Calculated properties

vdW-DF-cx gives a Ti<sub>Cr</sub> center in hexagonal Cr<sub>2</sub>N (on 1 of 18 sublattice sites) a density of states within about 0.4 eV of the Fermi level of 1.030 states/eV per atom. HSE03 predicts that a neutral Ti vacancy in TiTa5Pt2 [P-4m2] (32-atom cell) has a density of states within about 0.4 eV of the Fermi level of 0.584 states/eV per atom. revTPSS gives a neutral Pt vacancy in YPtPdIn [P-3m1] (32-atom cell) a density of states within about 0.4 eV of the Fermi level of 0.541 states/eV per atom. GGA-PBEsol gives Mn substituting for Nb (site 2 of 4) in TiTaNb6 [Amm2] (1 in 24) a density of states within about 0.4 eV of the Fermi level of 1.360 states/eV per atom. HSE12 predicts that TiMo<sub>3</sub>N<sub>4</sub> [P6<sub>3</sub>/mmc] has a density of states within about 0.4 eV of the Fermi level of 0.348 states/eV per atom. HISS predicts that a neutral V<sub>Ag</sub> center (site 2 of 5) in SrLaAg<sub>10</sub> [Pmmm] (periodic cell with 24 atoms) has a density of states within about 0.4 eV of the Fermi level of 0.389 states/eV per atom. BEEF-vdW predicts that ZrTaNb<sub>4</sub>N<sub>6</sub> [P3m1] has a density of states within about 0.4 eV of the Fermi level of 0.255 states/eV per atom. MVS predicts that Mn<sub>3</sub>Fe<sub>4</sub> [Fmm2] (remark: doubtful: the cells may be in different spin or electronic states, so their differences needn't come from the stated change) has a density of states within about 0.4 eV of the Fermi level of 1.080 states/eV per atom, a spin polarisation near the Fermi level of 13.29 % and a largest spin moment on one atom of 3.048 μB.